Calculated properties

With r2SCAN, we obtain for Al2CsGe2Ir4 (space group P4/mmm) a shear modulus of 51 GPa and a Young's modulus of 122 GPa.

Calculations on Al2GaLi3S10Si10Zn4 (space group C2/m) with r²SCAN+rVV10 yield a shear modulus of 34 GPa and a Young's modulus of 88 GPa.

With r²SCAN+rVV10, we obtain for K2PtSb2 (space group Cmmm) a density of 5.37 g/cm³, an energy above competing phases of 116 meV/atom, a cohesive energy of 3.14 eV/atom and a states at Fermi level of 0.47 per eV per atom.

Calculations on AuIn15O56Sn16 (space group R-3m) with HSE06 yield a calculated band gap of 1.68 eV.